DFT results

Task: estimate the ωB97X result for Ba2Lu2O5 in No. 123.
Answer: calculated widest gap near the Fermi level 8.238 eV and calculated gap between filled and empty levels 8.238 eV

Task: estimate the r²SCAN+SOC result for the neutral Rh vacancy (11-fold site) in AlGa2Rh4Y in No. 166 (vs. pure elements, 32 atoms/cell).
Answer: formation energy 1.0 eV

Q: What does GGA-PBEsol give for the BaFe2Si2(101) surface in No. 139 (film thickness 15.2 Å)?
A: The density of states within about 0.2 eV of the Fermi level is 0.730 states/eV per atom, the spin polarisation near the Fermi level is -37.26 % and the largest spin moment on one atom is 1.693 μB.

Task: estimate the BLYP result for Fe incorporated on the Mg sublattice in MgSSc3 in No. 221 (substituted fraction x = 1/8) (remark: doubtful).
Answer: density of states within about 0.4 eV of the Fermi level 0.916 states/eV per atom

Q: What does HSE give for the Al3La3Si(010) surface in No. 44 (film thickness 4.4 Å) (remark: doubtful: it includes the strain energy of another functional's geometry)?
A: The surface energy is 1.1 J/m2.

Q: What does HSE give for Si incorporated on the Ga sublattice (site 1 of 7) in Ga7P2Sb5 in No. 8 (substituted fraction x = 1/21)?
A: The calculated gap between filled and empty levels is 0.000 eV.

Q: What does HSE give for the (100) surface of In3P2As in C2 (6.3 Å film)?
A: The ionization potential is 5.5 eV.

Task: estimate the HISS result for a film, in (10-10) orientation, of Cr2W (about 8 Å thick, with vanadium in place of the outermost chromium).
Answer: work function 4.6 eV

Task: estimate the HSE result for the neutral Hf vacancy (6-fold site) in B2BiHf3 in No. 194 (36-atom supercell).
Answer: density of states within about 0.4 eV of the Fermi level 0.350 states/eV per atom

Q: What does r²SCAN give for Ti substituting for W in hexagonal WC in P-6m2 (1 in 18)?
A: The lattice constant a is 2.915 Å, the lattice constant c is 2.831 Å, the mean distance from the doped site to its 6 nearest neighbours is 2.223 Å and the change in volume per atom is 0.047 %.

Q: What does vdW-DF give for Lu incorporated on the Ti sublattice in 1T-titanium diselenide (11.1% Lu-doped)?
A: The density of states within about 0.4 eV of the Fermi level is 0.243 states/eV per atom.

Task: estimate the r²SCAN result for a neutral Y interstitial in YIrBi in P31m (27-atom cell).
Answer: density of states within about 0.4 eV of the Fermi level 0.406 states/eV per atom